Computed values

[PBEsol] LaYO₂Se in I4mm: low-frequency dielectric constant = 27